Computed values

At the r2SCAN+rVV10 level, Cu2HgBeO5 [P2] shows a volume per atom of 10.2 Å³ per atom.
At the r²SCAN level, hexagonal MoLa3O6 [P63/mcm, hexagonal] shows a volume per atom of 18.6 Å³ per atom.
According to r²SCAN, ScW2N5 [Cmcm] has a crystallographic density D_x of 8.02 g/cm^3, an energy above the lowest-energy combination of other phases of 60 meV atom⁻¹ and a cohesion energy of 6.33 eV per atom.
According to r²SCAN, a (010)-oriented orthorhombic Pd2V surface [Immm, orthorhombic] has a work function of 4.67 eV.
According to r²SCAN, hexagonal V2Hf6Ge [P-6m2, hexagonal] (no spin) has a crystallographic density D_x of 11.70 g/cm^3, a cohesion energy of 5.85 eV per atom and a density of states at the Fermi energy of 0.607 per eV per atom.
According to r2SCAN+rVV10, monoclinic VPS3 [C2/m, monoclinic] has a largest atomic magnetic moment of 2.23 μ_B, a magnetization of 0.00 T and a magnetic energy difference ΔE = E_other − E_FM (lowest-energy other order) of -283 meV per magnetic atom.
According to AFQMC on cohesion (against r2SCAN), rhombohedral CdK4AsP [R3m, rhombohedral] has a change in cohesive energy on going from DFT to auxiliary-field QMC of -0.03 eV per atom.
According to r2SCAN+rVV10, Ca2YP [P4/nmm] has a volume per atom of 33.1 Å³ per atom.